Calculated properties

formula & space group & system & observed & theory & remark & result \\
\hline
ordered Mg0.5Zn0.5O & P3m1, no. 156 & +1% (0001) biaxial strain & - & GGA-PBEsol & without LO-TO splitting & highest phonon wavenumber at q = 0 (without LO–TO splitting) 526 1/cm \\
In4AlSbPAs5 & Cm, no. 8 & - & - & PBEsol+D3(BJ) & - & cell volume per atom 26.8 Å^3/atom \\
ordered Mg0.25Hg0.75O & Pm, no. 6 & - & - & GGA-PBE & doubtful: it includes the strain energy of another functional's geometry & formation energy -0.73 eV/atom \\
LiCuS & P6_3/mmc, no. 194 & +2% (0001) biaxial strain & LiCuS (phase not stated): optical gap 2.0 eV (indirect transition assumed, sputtered film, optical transmission and reflection) & HSE06 & - & calculated band gap E_g 1.64 eV \\
Ce2BaSnO6 & R3 & - & - & r²SCAN & - & cell volume per atom 17.3 Å^3/atom \\
ordered V3Ge0.5Si0.5 & Pm-3, no. 200 & +1% [001] uniaxial strain, lateral dimensions fixed & - & GGA-PBE & - & mean density of states in a window of roughly ±0.2 eV centred on E_F 1.417 states/eV per atom; strain energy E_s 0.905 meV per atom; uniaxial stress (+ tensile, − compressive) 2.663 GPa \\
Pb3ZrSn2O9 & Pmm2, no. 25 & at the lattice parameters of Pb3ZrTi2O9 & - & GGA-PBE & - & mean distance to the closest neighbouring atom 2.102 Å; mean bond length between the Sn site and its 5 nearest neighbours 2.025 Å \\
InGa3Al2P6 & P-4m2, no. 115 & - & - & PBE0@PBE & - & calculated band gap E_g 2.74 eV \\